{"compound": "tetragonal Hf7Zr8GeO32", "space_group": "I-42m", "method": "hybrid DFT (HSE06)", "net moment [μB per atom]": 0.00}
{"compound": "cubic Sc3AlO", "space_group": "Pm-3m", "method": "DFT (PBEsol)", "bulk modulus [GPa]": 111}
{"compound": "rhombohedral Tl2CaTe2", "space_group": "R-3m", "system": "temperature: 300", "method": "Boltzmann equation in PET-MAD, on a structure that the potential relaxed and DFT didn't", "mean lattice thermal conductivity at 300 K by the Boltzmann equation in a learned potential [W/(m K)]": 0.96, "lattice thermal conductivity in its best direction at 300 K by the Boltzmann equation in a learned potential [W/(m K)]": 1.13, "lattice thermal conductivity in its worst direction at 300 K by the Boltzmann equation in a learned potential [W/(m K)]": 0.61, "ratio of the best direction's lattice thermal conductivity to the worst's at 300 K by the Boltzmann equation in a learned potential": 1.84, "mean lattice thermal conductivity with one isotope of each element at 300 K by the Boltzmann equation in a learned potential [W/(m K)]": 0.96, "mean width of the phonons, as a share of their frequency, at 300 K by the Boltzmann equation in a learned potential [%]": 3.07}
{"compound": "monoclinic BaHgS2", "space_group": "C2/m", "method": "DFT (PBEsol)", "density [g/cm³]": 5.56, "energy above competing phases [meV/atom]": 94, "observed": "BaHgS2 (Pmc21): density = 5.92 g/cm³ (measured density)"}